r²SCAN + T-matrix and Boltzmann transport predicts that the point defect Br$_\text{C}$ in β-SiC (+1 charge state, 1 × 10²⁰ defects per cm³, at 300 K within the relaxation time approximation, excluding scattering by free carriers) (remark: this method missed its lab check on dopants that give free carriers; the defect's scattering is probably a little low; may not be converged in the phonon mesh) has a frequency below which phonons contribute 50% of κ$_{L}$ of 1.9 THz and a phonon mean free path Λ corresponding to a normalized cumulative thermal conductivity of 50% of 2500 nm.

PBEsol (partly with r²SCAN force constants) + T-matrix and Boltzmann transport gives the point defect O$_\text{i}$ in AlSb (1e20 neutral defects per cm³ at 300 K, in the relaxation time approximation) (remark: the same calculation in r2SCAN missed its lab check; from a small supercell, whose images affect the defect strongly; rough, as an atom is too loosely held to be harmonic) a frequency below which phonons contribute 50% of κ$_{L}$ of 1.1 THz and a phonon mean free path Λ corresponding to a normalized cumulative thermal conductivity of 50% of 340 nm.

r²SCAN + T-matrix and Boltzmann transport predicts that the point defect C$_\text{O}$ in α-Ga$_{2}$O$_{3}$ (charge state -1, 1 unpaired electron, free-carrier scattering neglected, defect concentration 1 × 10²⁰ cm⁻³, T = 300 K, RTA) (remark: this method missed its lab check on dopants that give free carriers; the defect's scattering is probably a little low; leaves out scattering by the defect's spin or reorientation; the change in the bonds probably reaches beyond the atoms calculated) has a frequency below which phonons contribute 50% of κ$_{L}$ of 2.5 THz and a phonon mean free path Λ corresponding to a normalized cumulative thermal conductivity of 50% of 67 nm.

HSE06 (partly with r²SCAN force constants) + T-matrix and Boltzmann transport gives the point defect Pt$_\text{i}$ in Ge (1e20 neutral defects per cm³ at 300 K, in the relaxation time approximation) (remark: the same calculation in r2SCAN missed its lab check; from a small supercell, whose images affect the defect strongly; rough, as an atom is too loosely held to be harmonic) a frequency below which phonons contribute 50% of κ$_{L}$ of 0.86 THz and a phonon mean free path Λ corresponding to a normalized cumulative thermal conductivity of 50% of 530 nm.

PBEsol (partly with r²SCAN force constants) + T-matrix and Boltzmann transport gives the point defect La$_\text{Zn}$ in rhombohedral ZnInGaO$_{4}$ in R3m (ordered host, 1×10²⁰ defects per cm³ in charge state +1, at 300 K, within the RTA, excluding free-carrier scattering) (remark: the same calculation in r2SCAN missed its lab check on dopants that give free carriers; the defect's scattering is probably a little low; the real, disordered material conducts heat much less well) a frequency below which phonons contribute 50% of κ$_{L}$ of 1.8 THz and a phonon mean free path Λ corresponding to a normalized cumulative thermal conductivity of 50% of 69 nm.

PBEsol (partly with r²SCAN force constants) + T-matrix and Boltzmann transport gives interstitial C in zinc-blende InP in F-43m (neutral, 2 unpaired electrons, 1e20 defects/cm³, 300 K, relaxation-time approximation) (remark: the same calculation in r2SCAN missed its lab check; leaves out scattering by the defect's spin or reorientation) a frequency below which phonons contribute 50% of κ$_{L}$ of 0.97 THz and a phonon mean free path Λ corresponding to a normalized cumulative thermal conductivity of 50% of 290 nm.